First-principles data

Calculations on C32H30O8S2 (P-1) with HISS yield a theoretical band gap of 1.29 eV. With r2SCAN meta-GGA, we obtain for Ti5Ir3Ga2 (P3m1, #156) (on the lattice of Ti5Cu3Ga2) a density of states within about 0.2 eV of the Fermi level of 0.947 states/eV per atom. Calculations on C10H12Cl2CuN4O2 (P-1, #2) with DFT (PBEsol) yield a largest spin moment on one atom of 0.541 μB. With DFT-LDA, we obtain for NiAs-type PtSn (P6_3/mmc, #194) a density of states within about 0.2 eV of the Fermi level of 0.388 states/eV per atom and a mean Fermi velocity of 9.231 10⁵ m/s. Calculations on TiMnO4 (P21/c) with r2SCANh yield a theoretical smallest direct gap of 1.904 eV and a largest spin moment on one atom of 2.821 μB. With r2SCAN+D3(BJ), we obtain for CuInBr4 (C2/m, #12) a shortest distance from Cu to its first shell of neighbours of 2.666 Å and a longest distance from Cu to its first shell of neighbours of 2.693 Å. Calculations on Cd2PbS3 (P-3m1, #164) with HSE06 hybrid DFT yield a theoretical smallest direct gap of 1.991 eV. Calculations on cuprous ferrite (C2/m, #12) (+2.4% biaxial strain in the (001) plane, other dimensions held) with DFT (PBEsol) yield a mean distance to the nearest neighbour of 1.871 Å, a shortest distance from O to its first shell of neighbours of 1.825 Å and a longest distance from O to its first shell of neighbours of 2.084 Å. With HSE06+D3, we obtain for GeH3F2NOS (P-1, #2) (at 0.5 GPa) (remark: doubtful) a mean electron mass of 0.76 electron masses. With HSE06 hybrid DFT, we obtain for Ta5VCoSb (Pmm2, #25) (remark: doubtful) a volume of 17.1 Å³ per atom. With HSE06 hybrid DFT, we obtain for CsVAs2O7 (C2, #5) a largest spin moment on one atom of 1.860 μB. Calculations on IrPb (Cmcm) with HSE06 hybrid DFT yield a bulk modulus of 151 GPa. With WC, we obtain for MoAu4 (C2/m, #12) (+2% biaxial strain in the (010) plane) a theoretical band gap of 0.00 eV. Calculations on InMn2Rh3 (P4/mmm) (+1.6% uniaxial strain along [001]) with EV93 yield a net moment of 1.39 μB per atom. Calculations on Ti7C2N5 (C2/m) (at 12 GPa) with MACE-MPA-0 (machine-learned potential) yield a volume of 9.3 Å³ per atom. With r2SCAN meta-GGA, we obtain for NbNi (Pmma) (-1.2% uniaxial strain along [001]) a volume of 14.0 Å³ per atom.